{"formula": "InGaZnO4 (amorphous, low density, 5.24 g/cm³)", "case": "Zn atom (neighbours O at 1.84, 1.86, 2.07 and 2.13 Å; nearest metal Zn at 3.13 Å; 2.41 Å from the defect) at interstitial H (charge +1; as a hydroxyl; nearest metals Zn at 2.4 Å, Zn at 2.5 Å, In at 2.7 Å, Ga at 3.5 Å and In at 3.6 Å)", "xc": "r2SCAN meta-GGA", "remark": "such values missed their lab check; a learned potential made the glass", "⁶⁷Zn NMR quadrupolar coupling parameter C_Q [MHz]": -33.9, "asymmetry ηQ of the quadrupole coupling tensor": 0.44}